Calculated properties

the gas-phase dissociative ionization e⁻ + HfCl4(NCMe) → HfCl3(NCMe)⁺ + Cl + 2 e⁻ (NCMe: acetonitrile) was studied in B2GP-PLYP-D3(BJ)//ωB97X-D3(BJ) (remark: not checked against measurements), where its thermodynamic energy threshold E_thr at 0 K equals 10.58 eV.

Within CCSD(T)//ωB97X-D3(BJ), the HfH2 + O⁺ + 2e⁻ channel in the electron ionization of gas-phase Hf(O)H2 (remark: not checked against measurements) is found to have a thermodynamic energy threshold E_thr at 0 K of 21.41 eV.

the gas-phase dissociative ionization e⁻ + CH2FCl → CH2Cl⁺ + F + 2 e⁻ was studied in CCSD(T)//ωB97X-D3(BJ), where its thermodynamic energy threshold E_thr at 0 K equals 13.36 eV.

the gas-phase dissociative ionization e⁻ + Te(OH)(OiPr) → Te(OH)⁺ + OiPr + 2 e⁻ was studied in ωB97M-V//ωB97X-D3(BJ) (remark: not checked against measurements), where its thermodynamic energy threshold E_thr at 0 K equals 11.01 eV.

the gas-phase ion-pair dissociation e⁻ + HfI4 → HfI3⁺ + I⁻ + e⁻ was studied in B2GP-PLYP-D3(BJ)//ωB97X-D3(BJ) (remark: not checked against measurements), where its thermodynamic energy threshold E_thr at 0 K equals 8.15 eV.

electron-impact dissociative attachment of ZrCl2(OH)2 gas forming ZrCl(OH)2 and Cl⁻ was studied in CCSD(T)//ωB97X-D3(BJ) (remark: not checked against measurements), where its thermodynamic energy threshold E_thr at 0 K equals 1.52 eV.

Within ωB97M-V//ωB97X-D3(BJ), the gas-phase dissociative ionization e⁻ + Al(acac)3 → Al(acac)2 + acac⁺ (rearranged) + 2 e⁻ (acac: acetylacetonato) (remark: not checked against measurements) is found to have a thermodynamic energy threshold E_thr at 0 K of 12.87 eV.

Within ωB97M-V//ωB97X-D3(BJ), the C2F4 + H⁺ + 2e⁻ channel in the electron ionization of gas-phase CHF2CF2 (parent molecule: 1,1,2,2-tetrafluoroethyl radical) (remark: not checked against measurements) is found to have a thermodynamic energy threshold E_thr at 0 K of 15.53 eV.

the gas-phase dissociative ionization e⁻ + TeH(vinyl) → Te(vinyl) + H⁺ + 2 e⁻ was studied in ωB97M-V//ωB97X-D3(BJ) (remark: not checked against measurements), where its thermodynamic energy threshold E_thr at 0 K equals 16.08 eV.

the gas-phase dissociative ionization e⁻ + Et2S → CH3CHSCH2CH3⁺ + H + 2 e⁻ (parent molecule: diethyl sulfide) was studied in ωB97M-V//ωB97X-D3(BJ) (remark: not checked against measurements), where its thermodynamic energy threshold E_thr at 0 K equals 10.18 eV.

the gas-phase dissociative ionization e⁻ + B(SiH3) → B⁺ + SiH3 + 2 e⁻ was studied in r2SCAN-D4//ωB97X-D3(BJ) (remark: not checked against measurements; a structure keeps a stray imaginary mode), where its thermodynamic energy threshold E_thr at 0 K equals 11.27 eV.

Within r2SCAN-D4//ωB97X-D3(BJ), the gas-phase ion-pair formation e⁻ + MnMe(CO)3 → Mn(CO)3⁺ + CH3⁻ + e⁻ (remark: not checked against measurements; a ground state's spin is unsure) is found to have a thermodynamic energy threshold E_thr at 0 K of 9.57 eV.

the SnBr2⁺ + Br + 2e⁻ channel in electron ionization of gaseous SnBr3 was studied in ωB97M-V//ωB97X-D3(BJ) (remark: not checked against measurements), where its thermodynamic energy threshold E_thr at 0 K equals 10.86 eV.

Within B2GP-PLYP-D3(BJ)//ωB97X-D3(BJ), the gas-phase dissociative electron attachment e⁻ + TeEt2 → TeEt + C2H5⁻ (remark: not checked against measurements) is found to have a thermodynamic energy threshold E_thr at 0 K of 2.43 eV.

the formation of the HfCl2(OCH2CF3)⁺/Cl⁻ ion pair (cation rearranged) in electron collisions with free HfCl3(OCH2CF3) molecules was studied in PBE0-D3(BJ)//ωB97X-D3(BJ) (remark: not checked against measurements), where its thermodynamic energy threshold E_thr at 0 K equals 8.42 eV.

the gas-phase dissociative ionization e⁻ + HfCp2(NH2)2 → HfCp2(NH2) + NH2⁺ + 2 e⁻ was studied in r2SCAN-D4//ωB97X-D3(BJ) (remark: not checked against measurements), where its thermodynamic energy threshold E_thr at 0 K equals 14.61 eV.

Within B2GP-PLYP-D3(BJ)//ωB97X-D3(BJ), the gas-phase dissociative electron attachment e⁻ + Al(nPr)Cl2 → Al(nPr)Cl⁻ + Cl (remark: not checked against measurements) is found to have a thermodynamic energy threshold E_thr at 0 K of 3.58 eV.

the gas-phase dissociative electron attachment e⁻ + AlCl2(OSiMe3) → AlCl(OSiMe3) + Cl⁻ was studied in PBE0-D3(BJ)//ωB97X-D3(BJ) (remark: not checked against measurements), where its thermodynamic energy threshold E_thr at 0 K equals 1.38 eV.

Within PBE0-D3(BJ)//ωB97X-D3(BJ), the gas-phase dissociative electron attachment e⁻ + Se(tBu)Cl → SeCl⁻ + tBu (remark: not checked against measurements) is found to have a thermodynamic energy threshold E_thr at 0 K of 0.08 eV.

the AlH2(CO)⁺ + H + 2e⁻ channel in electron ionization of gaseous AlH3(CO) was studied in CCSD(T)//ωB97X-D3(BJ) (remark: not checked against measurements), where its thermodynamic energy threshold E_thr at 0 K equals 10.10 eV.

Within CCSD(T)//ωB97X-D3(BJ), the gas-phase dissociative electron attachment e⁻ + ReO3(OMe) → ReO2(OMe)⁻ + O (remark: not checked against measurements; a large triples correction) is found to have a thermodynamic energy threshold E_thr at 0 K of 4.22 eV.

the gas-phase dissociative ionization e⁻ + SnCl2(NEt2) → SnCl2⁺ + NEt2 + 2 e⁻ was studied in B2GP-PLYP-D3(BJ)//ωB97X-D3(BJ) (remark: not checked against measurements), where its thermodynamic energy threshold E_thr at 0 K equals 11.05 eV.

Within PBE0-D3(BJ)//ωB97X-D3(BJ), the gas-phase reaction e + BCl(OH) → OH⁺ + BCl + 2e (remark: not checked against measurements) is found to have a thermodynamic energy threshold E_thr at 0 K of 17.78 eV.

Within B2GP-PLYP-D3(BJ)//ωB97X-D3(BJ), the SiFCl⁺ + F + 2e⁻ channel in electron ionization of gaseous SiF2Cl (remark: not checked against measurements) is found to have a thermodynamic energy threshold E_thr at 0 K of 14.59 eV.